First-principles data

| formula | system | theory | remark | EB(Se 3d) − EB(Se 3d, perfect crystal) [eV] |
|---|---|---|---|---|
| 2H-tungsten diselenide | H–vacancy complex (Hᵢ–Vac_{W}), 2H polytype, at the measured lattice, charge +1, atom: Se with 1 H at 1.49 Å and 2 W at 2.56 Å, 1.5 Å from the defect | PBEsol ΔSCF on r2SCAN geometries | such values missed their lab check, which had only other elements; the ground state's spin is unsure; less sure, as charge may have moved towards the hole | 0.81 |